Simulation summary

compound  symmetry  case  method  remark  result
VS2 (vanadium sulfide)  P31m  -  HSE06  -  calculated direct gap E_g^dir 1.13 eV
Ta2BeSb2O9  C2/c  -  r2SCAN  -  cell volume per atom 12.7 Å^3/atom
Zr4TlC2  P63/mmc  -  r2SCAN  -  magnetization M 0.00 Bohr magnetons per atom
RhGeP  Pmn21  -  r2SCAN  -  cell volume per atom 15.8 Å^3/atom
NaSrGaO3 (sodium strontium gallium oxide)  Cc  -  r2SCAN  -  shear modulus of elasticity 26 GPa; tensile modulus 69 GPa
cubic antiperovskite Ca3SbN  -  (110) slab  r2SCAN+rVV10  -  VBM depth below vacuum 2.00 eV
Cd2Zn4N3H6F9  Pmn21  -  HSE06  -  calculated direct gap E_g^dir 4.63 eV; calculated band-gap energy (incl. SOC) 4.63 eV; mass density 3.84 g cm⁻³; formation energy with respect to competing phases 25 meV atom⁻¹
W2TiCs2TeO12  C2/m  (101) slab  r2SCAN  -  surface energy per unit area 0.71 J/m^2
Y2Pt  Pnma  (010) surface  r2SCAN  -  work function Φ 3.14 eV
Zr36Ni11BiN12 (zirconium nickel bismuth nitride)  Pm  -  r2SCAN  -  mass density 7.14 g cm⁻³; formation energy with respect to competing phases 117 meV atom⁻¹; E_coh per atom 6.19 eV atom⁻¹; DOS at the Fermi level 0.56 per eV per atom
La2OS  R-3m  -  r2SCAN  -  bulk modulus 100 GPa
SrCuAs (strontium copper arsenide)  P213  -  r2SCAN  -  ΔH_f -0.82 eV atom⁻¹
Sr3Li4Si2N6  C2/m  -  r2SCAN+U ΔSCF, scaled to measurement  -  estimated energy of the first Ce³⁺ 4f–5d absorption band 1.75 eV
Tm3Ni6Zn2 intermetallic  Im-3m  interstitial carbon (C_i)  r2SCAN  4f moments left out  C–host binding energy for a single guest atom 0.83 eV; relaxation volume of one C interstitial -4.3 Å3; C-induced change in net cell magnetic moment (one atom added) 0.00 Bohr magnetons
CoO2 (cobalt oxide)  R-3m  -  HSE06+D3  -  magnetization M 0.00 Bohr magnetons per atom
RaRhAl4 intermetallic  P4/nbm  (001) slab  r2SCAN  -  work function Φ 1.93 eV